First-principles data

r2SCAN+rVV10 run on a free-standing (011) film of 8 cation layers cut from polar orthorhombic (Pca21) Hf0.5Zr0.5O2, polar axis c, Hf and Zr in alternate planes, with 1 × (NH2⁻ added on the positive face and H⁺ added on the negative face) per 37 Å² cell (remark: not checked against measurements) finished: cation-plane spacing d(7–8), numbered inwards from the face at the positive end of the polarisation = 1.609 Å
r2SCAN+rVV10 run on freestanding ZrO2 membrane with (101) faces and 8 cation layers, derived from the polar oIII polymorph (Pca2_1), polarization axis c, +1.5% applied biaxial strain, 1 OH⁻ bound to the positively poled surface and as many H⁺ to the negatively poled one per 38 Å² cell (remark: not checked against measurements) finished: cation-plane spacing d(7–8), numbered inwards from the face at the positive end of the polarisation = 1.597 Å